Calculated properties

Ru_W in a-W2C, mean value over the sites sampled / PBEsol on r2SCAN geometries (remark: not checked against measurements; a learned potential made the glass; sites were chosen for an easy hop of the host's atom) / binding energy of the solute–V_W pair at neighbouring sites (positive = bound): -0.25 eV / vacancy exchange barrier with a neighboring W vacancy: 0.58 eV / difference in vacancy-mediated diffusion activation energy from W self-diffusion, taken as barrier difference less vacancy binding energy: 0.05 eV
diamond cubic Si (space group Fd-3m), C on Si's site next to a vacancy of Si, charge -2, C1 but nearly Cs symmetry, local vibrational mode: the highest of 2 / r2SCAN meta-GGA (remark: the ground state's spin is unsure) / harmonic isotope shift ν(¹³C) − ν(¹²C) for substitution of the defect C atom: -24.7 1/cm